DFT results

According to B2GP-PLYP-D3(BJ)//ωB97X-D3(BJ), gaseous Pd(OH)(dmap) (name: (1-dimethylamino-2-propoxo)(hydroxo)palladium) has a ΔE_elec(triplet − singlet) of 0.54 eV.